According to DFT (PBEsol), O diffusion along the (21-31) twin boundary in hcp Ru (remark: the same calculation in r2SCAN missed its lab check) has a Q along [-12-1-3] (formation + migration) of 0.58 eV, an activation energy including any defect formation (in the plane, perpendicular to [-12-1-3]) of 1.75 eV, an activation energy difference relative to bulk diffusion, along the easiest direction of -0.46 eV and a Qgb − Qv + E_seg (minimum over directions, E_seg < 0 for segregation) of -2.66 eV. According to DFT (PBEsol), S diffusion along the Σ5 (001) twist GB in fcc Rh (remark: the same calculation in r2SCAN missed its lab check) has a Q along [310] (formation + migration) of 1.16 eV, a Q along [-130] (formation + migration) of 1.14 eV, an activation energy difference relative to bulk diffusion, along the easiest direction of -1.36 eV and a Qgb − Qv + E_seg (minimum over directions, E_seg < 0 for segregation) of -2.70 eV. At the DFT (PBEsol) level, diffusion of Re along the Σ9 (221)[1-10] symmetric tilt grain boundary of fcc Ir (remark: the same calculation in r2SCAN missed its lab check) shows a Q along [1-10] (formation + migration) of 3.63 eV and a Q along [11-4] (formation + migration) of 3.63 eV. According to RPBE, diffusion of Zr along the Σ9 (221)[1-10] symmetric tilt grain boundary of fcc Cu (remark: the same calculation in r2SCAN missed its lab check) has a Q along [1-10] (formation + migration) of 0.83 eV. At the DFT (r2SCAN) level, Sn diffusion in Mo (bulk) (remark: this method missed its lab check) shows a Q (formation + migration) of 4.16 eV.